Crystal  Space group  Theory  Calculated electronic band gap [eV]
TiNbC2  P4/mmm  optB88-vdW  0.00